DFT results

1. GaAl3As4 (gallium aluminum arsenide) in Cm, #8: r²SCAN bulk modulus 75 GPa
2. K2PbSeTe in P21/m: PET-OMat-S+D3(BJ) (machine-learned potential) bulk modulus 14 GPa
3. intermetallic Ti2WCu6 in P6/mmm, #191: PBEsol bulk modulus 180 GPa
4. MgCd4S5 (magnesium cadmium sulfide) in R3m, #160: PBE0 bulk modulus 60 GPa
5. RbScTe2 (rubidium scandium telluride) in R-3m, #166: PBEsol bulk modulus 33 GPa
6. La2Mn2O3S2 in I4/mmm, #139: PBEsol (remark: not the ground state) bulk modulus 79 GPa
7. KCdCl2Br in P4/mmm, #123: PET-MAD-S 1.6 (machine-learned potential) bulk modulus 33 GPa
8. Mn2NiSi in P4/mmm: PET-OMat-S (machine-learned potential) bulk modulus 161 GPa
9. Ba3HfZrTiO9 in P3m1, #156: MACE-MPA-0 (machine-learned potential) bulk modulus 156 GPa
10. AuSnSb (gold tin antimonide) in F-43m, #216: PBEsol+D3 bulk modulus 84 GPa
11. Sr4Br7Cl in P-43m: PET-OMAD-S (machine-learned potential) bulk modulus 32 GPa
12. intermetallic TiV2Ru in F-43m, #216: PET-MAD-S 1.6 (machine-learned potential) bulk modulus 166 GPa